First-principles data

Formula	Case	Method	Result
cluster of 5 Ti atoms on Pt(111)	lowest heaped or upright form	r²SCAN+rVV10	shortest Ti-Ti distance within the cluster 2.56 Å; shortest distance to a surface Pt atom 2.31 Å; net Bader charge on the cluster 4.26 e; net Hirshfeld spin moment on the cluster 3.0 μB; adhesion energy against the free cluster frozen in this shape (positive if bound) 18.89 eV
cluster of 6 Ti atoms on Ag(111)	lowest heaped or upright form	r²SCAN+rVV10	shortest Ti-Ti distance within the cluster 2.42 Å; shortest distance to a surface Ag atom 2.66 Å; net Bader charge on the cluster 2.54 e; net Hirshfeld spin moment on the cluster 0.1 μB; adhesion energy against the free cluster frozen in this shape (positive if bound) 8.95 eV